Calculated properties

interstitial hydrogen in amorphous indium tin zinc oxide (In:Sn:Zn = 3:1:2) by HSE06 + transition-state theory with r2SCAN prefactors (remark: a learned potential made the glass; the activation energy is too high, to judge by measurements on In-Ga-Zn oxides) → standard deviation over samples of the activation energy of the defect's diffusivity (charge +1, 100 to 400 °C) 0.07 eV
interstitial H in amorphous SnO2 by r2SCAN + transition-state theory (remark: a learned potential made the glass; the activation energy is too high, to judge by measurements on In-Ga-Zn oxides) → standard deviation over samples of the activation energy of the defect's diffusivity (charge +1, 100 to 400 °C) 0.18 eV
interstitial H in amorphous In-Mg oxide (In:Mg = 5:1) by HISS + transition-state theory with r2SCAN prefactors (remark: a learned potential made the glass; the activation energy is too high, to judge by measurements on In-Ga-Zn oxides) → standard deviation over samples of the activation energy of the defect's diffusivity (charge +1, 100 to 400 °C) 0.20 eV
interstitial H in amorphous In-Ga-Zn oxide (In:Ga:Zn = 5:1:6) by r2SCAN + transition-state theory (remark: a learned potential made the glass; the activation energy is too high, to judge by measurements) → standard deviation over samples of the activation energy of the defect's diffusivity (charge +1, 100 to 400 °C) 0.14 eV